orthorhombic Se3 Te1 Zn4 (Pmm2, no. 25) (shear strain of +1.8% between the [100] and [001] directions) was studied in rVV10, where its softest optical mode frequency at q = 0 (negative if unstable) equals 43.48 1/cm.